With r²SCAN, we obtain for InAu<sub>2</sub>Ca<sub>8</sub> [C2/m, monoclinic] a ρλ product along the least favorable axis of 37.1 ×10⁻¹⁶ Ω m².
With r²SCAN+rVV10, we obtain for Bi<sub>3</sub>Ca<sub>4</sub> [I-43d, cubic] (remark: metallic, and in good metals electrons carry most of the heat) a B/G ratio of 2.08, a longitudinal elastic wave velocity (v<sub>l</sub>) of 3.29 km/s, a transverse wave speed c<sub>T</sub> of 1.78 km/s, a Debye-averaged speed of sound of 1.99 km/s, a θ<sub>Debye</sub> of 187 K and a theoretical minimum κ<sub>L</sub> of 0.38 W m-1 K-1.
Calculations on Rh<sub>5</sub>Ba<sub>2</sub>B<sub>4</sub> [Fmmm, orthorhombic] with r²SCAN yield a perceptual lightness L* of 72, an a* of 2, a b* coordinate in CIELAB colour space of 5 and a chroma in the CIE L*a*b* colour space of 5.
Calculations on Cu2GeSe3 [Cc] with r²SCAN yield a centroid of the occupied Se 4p PDOS (E<sub>VBM</sub> = 0) of -4.12 eV.
With r²SCAN+U+rVV10, we obtain for Bi<sub>3</sub>Mn<sub>4</sub>O<sub>15</sub>N [P312, trigonal] a B/G ratio of 2.45, a longitudinal elastic wave velocity (v<sub>l</sub>) of 4.85 km/s, a transverse wave speed c<sub>T</sub> of 2.49 km/s, a Debye-averaged speed of sound of 2.79 km/s, a θ<sub>Debye</sub> of 362 K and a theoretical minimum κ<sub>L</sub> of 1.0 W m-1 K-1.
Calculations on ScCu<sub>3</sub>Te<sub>3</sub> [R-3, rhombohedral] with HSE06 yield a calculated E<sub>g</sub> of 1.09 eV.
With r²SCAN, we obtain for In<sub>3</sub>RhCa<sub>3</sub>Ge<sub>2</sub> [P-62m, hexagonal] a number of electrons in occupied 4s states per Ge atom of 1.5, a centre of gravity of the occupied Ge 4s states with respect to the Fermi energy of -8.10 eV, a number of electrons in occupied 4p states per Ge atom of 3.6 and a centre of gravity of the occupied Ge 4p states with respect to the Fermi energy of -1.93 eV.
Calculations on Tl2CuSbS4 [I-4] with r²SCAN+rVV10 yield a convex hull distance ΔE<sub>hull</sub> of 47 meV/atom, a cohesive energy per atom of 3.32 eV atom⁻¹, a density ρ of 5.90 g/cc and a formation energy with SOC of -0.282 eV atom⁻¹.
Calculations on V<sub>8</sub>Zr<sub>3</sub>Hf [R3m, rhombohedral] with r²SCAN yield a net spin moment μ<sub>S</sub> from a spin-orbit calculation of 3.38 μB per formula unit.
With r²SCAN+U, we obtain for MnBe<sub>2</sub>BaF<sub>8</sub> [C2/m, monoclinic] a paramagnetic Curie–Weiss temperature of -0.083 K.
With r²SCAN+U, we obtain for Fe<sub>2</sub>GeO<sub>5</sub> [Cmcm, orthorhombic] a B/G ratio of 2.52, a longitudinal elastic wave velocity (v<sub>l</sub>) of 7.78 km/s, a transverse wave speed c<sub>T</sub> of 3.97 km/s, a Debye-averaged speed of sound of 4.44 km/s, a θ<sub>Debye</sub> of 594 K and a theoretical minimum κ<sub>L</sub> of 1.8 W m-1 K-1.
With r²SCAN, we obtain for ZrSrGeO<sub>5</sub> [C2/c, monoclinic] a Zr quadrupolar coupling constant C<sub>Q</sub> (absolute value) of 69.9 MHz, a highest nuclear quadrupole resonance frequency of zirconium of 20.7 MHz, a zz component of the Ge electric-field-gradient tensor in its principal axis system of 2.13 ×10²¹ V/m², a η of the EFG at Ge of 0.74, a Ge quadrupolar coupling constant C<sub>Q</sub> (absolute value) of 10.1 MHz and a highest nuclear quadrupole resonance frequency of germanium of 1.60 MHz.
Calculations on Rb2ScF5 [C2/m] with HSE06 yield a calculated E<sub>g</sub> of 9.21 eV.
Calculations on Rh<sub>5</sub>NiSc<sub>6</sub> [Immm, orthorhombic] with r²SCAN yield a shear modulus G of 48.6 GPa, a Young's modulus of elasticity of 131 GPa, a Poisson's ratio (μ) of 0.35, a density ρ of 7.11 g/cc, a bulk modulus B of 144 GPa and a universal anisotropy factor A<sub>U</sub> of 0.25.
With r²SCAN, we obtain for ZnMgSr<sub>3</sub> [Cmcm, orthorhombic] a PDOS(E<sub>F</sub>) of strontium 4d orbitals per eV per atom of Sr of 0.90 and a PDOS(E<sub>F</sub>) of zinc 3d orbitals per eV per atom of Zn of 0.004.
With HSE06, we obtain for Ir<sub>2</sub>Ag<sub>3</sub>LiO<sub>6</sub> [C2/m, monoclinic] a calculated smallest direct gap of 0.90 eV.